Calculated properties

Calculations on the Zr-Pt-Cu-Al compound Zr3PtCu2Al3 (P-62m) with DFT (r2SCAN) yield a phonon contribution to the basal-plane electrical resistivity at 300 K of 74.36 μΩ cm, a phonon-limited resistivity along the c axis at 300 K of 27.67 μΩ cm, an electron-phonon coupling constant λ of 0.260 and an average distance an electron travels between collisions at 300 K of 5.626 nm.
Calculations on Ru6AlSi (ruthenium aluminum silicide) (P4/mmm) with r2SCAN+rVV10 yield a density of states N(E) averaged over approximately E_F ± 0.2 eV of 1.544 states/eV per atom.
With DFT (LDA), we obtain for Sc2Se3 (scandium selenide) (P21/m) a bulk modulus B_0 of 48 GPa.
With DFT (r2SCAN), we obtain for Ba3B2Hf3O12 (P-62m) (remark: doubtful: two programs disagree under PBEsol) a formation energy from the elements of -3.41 eV per atom.
With SevenNet-0 (machine-learned potential), we obtain for BaPb3Ga4O10 (P1) (remark: without LO-TO splitting) a highest-frequency Γ mode without LO–TO splitting of 742 1/cm.
Calculations on TiPt2S3Se3 (Cm) (-2.25% biaxial strain in the (001) plane) with RS-DDH yield a theoretical E_g (direct) of 0.810 eV.
Calculations on V3P (Pm-3n) with DFT (r2SCAN) yield a formation energy from the elements of -0.72 eV per atom.
Calculations on K2NaVO8 (potassium sodium vanadium oxide) (I-42m) with AM05 yield a cell volume per atom of 13.5 A^3/atom.
With hybrid DFT (HSE06), we obtain for CaCd3O4 (Cmmm) a mass density of 6.952 g/cm^3, an avg. NN distance r_NN of 2.355 Å, an a-axis lattice constant of 6.657 Å, a unit cell dimension b of 9.433 Å, a cell parameter along the c axis of 3.357 Å and an average distance from Cd to its 6 nearest neighbors of 2.362 Å.
Calculations on the Ba-Sr-Zn compound BaSrZn2 (P4/mmm) with PBEsol+D3(BJ) (remark: doubtful: it includes the strain energy of another functional's geometry) yield a formation energy from the elements of -0.10 eV per atom.
With DFT (r2SCAN), we obtain for Cs2Rb6Te3Se (Fmm2) a cell volume per atom of 51.8 A^3/atom.
With DFT-PBEsol, we obtain for BaPb2Br5Cl (Cm) a cell volume per atom of 35.0 A^3/atom.